DFT results

Compound; Symmetry; Case; Theory; Remark; Result
MnCuGa; P-6m2; (11-20) surface, 4.1 Å film; BEEF-vdW; -; total magnetic moment per atom 1.1 μ_B/atom
Cu3BiO4; Pm-3n; neutral Bi vacancy, 32-atom cell; r2SCAN+SOC; -; D(E) averaged from about 0.4 eV below to about 0.4 eV above E_F 0.505 states/eV per atom
Y8Al; I4/mmm; (110) surface, 22.1 Å film; r²SCAN; -; calculated bandgap energy 0.0 eV
monoclinic Y₆P₅As; C2/m; neutral P vacancy (site 1 of 3), 36-atom cell; HSE12s; -; D(E) averaged from about 0.4 eV below to about 0.4 eV above E_F 0.152 states/eV per atom
monoclinic SrWO₄; C2/c; Cd on the W site, 1 in 4; DD-r2SCANH; doubtful; calculated widest gap in the density of states around E_F 4.468 eV
orthorhombic Ba₄Ni; Fdd2; neutral native Ba interstitial, 30-atom cell; r2SCAN+rVV10; -; D(E) averaged from about 0.4 eV below to about 0.4 eV above E_F 1.028 states/eV per atom
orthorhombic Pt₆Cu₅Sb; Immm; (0 0 1) surface plane, 5.9 Å film; HSE; doubtful; work function 5.0 eV
HfNi11P; C2/m; neutral Ni vacancy (next to 2 Hf, 9 Ni and 1 P), 26-atom cell; r²SCAN; -; D(E) averaged from about 0.4 eV below to about 0.4 eV above E_F 1.277 states/eV per atom